Calculated properties

| formula | space group | system | theory | D(E) averaged from about 0.2 eV below to about 0.2 eV above EF [states/eV per atom] |
|---|---|---|---|---|
| MgLa₂Zn(110) slab | Fm3̄m | 8.0 Å thick film | DFT-HSE06 | 0.635 |